Simulation summary

V<sub>2</sub>MoAl (space group No. 131) by r2SCAN+SOC -> DOS within ~0.4 eV of E<sub>F</sub> 1.143 states/eV per atom
K2HOBr (space group P21/m), (100) surface, 6.3 Å film by PBEsol -> specific surface energy 0.19 J/m²
CdGeTeO6 (space group P312) by PBEsol -> c<sub>33</sub> 145.5 GPa, c<sub>44</sub> 37.55 GPa, VRH Poisson's ratio 0.315, longitudinal sound velocity v<sub>l</sub> (polycrystalline) 5.694 km s⁻¹, v<sub>t</sub> (polycrystal) 2.961 km s⁻¹, Θ<sub>D</sub> (elastic) 431.1 K
Sc<sub>4</sub>Ni<sub>6</sub>Sn<sub>3</sub>Ge (space group No. 6) by r2SCAN -> volume per atom 16.3 A^3/atom